Calculated properties

Formula	Space group	Case	Method	Remark	Result
AsLi2O6Ta	R3, #146	-	GLLB-SC	-	mean electron mass 0.70 electron masses
CMo2	P-31m, #162	-	GGA-PBE	-	density of states within about 0.2 eV of the Fermi level 0.680 states/eV per atom
ordered Hf0.75Zr0.25O2	P1, #1	[010]–[001] shear strain: +3%	r²SCAN	-	mean distance to the nearest neighbour 2.069 Å; shortest distance from O to its first shell of neighbours 2.027 Å; longest distance from O to its first shell of neighbours 2.299 Å
B2 AuZn	Pm-3m, #221	[001]–[110] shear strain: +1.5%	MACE-MPA-0 (machine-learned potential)	without LO-TO splitting	top optical phonon 131 cm⁻¹
Sr2TiSnO6	P4/mmm	on the lattice of Ba2TiSnO6	rigid-ion Morse (force field)	-	lowest optical phonon at the zone centre (negative if imaginary) 66.56 cm⁻¹
GeZn5	R32, #155	-	PET-OMat-S (machine-learned potential)	doubtful: it relaxed to a cell whose proportions differ from the given one's by over 8%	lowest optical phonon at the zone centre (negative if imaginary) -26.51 cm⁻¹
WMoS3O	Amm2	-	DFT-LDA	-	calculated band gap 0.0 eV
Fe2Ni9Pt	Cmmm, #65	-	EAM (force field)	-	volume 11 Å³ per atom
Ga4As3Bi	P-4m2	-	revPBE	doubtful: it includes the strain energy of another functional's geometry	energy of formation -0.2 eV per atom
AgGe2In2	I41/amd, #141	-	rSCAN	doubtful: it includes the strain energy of another functional's geometry	energy of formation 0.2 eV per atom
MoO6Re	P4mm, #99	-	GGA-PBEsol	doubtful	energy of formation -1.8 eV per atom
CdMnTe2	P3m1, #156	-	GGA-PBE	not the ground state	largest spin moment on one atom 4.201 μB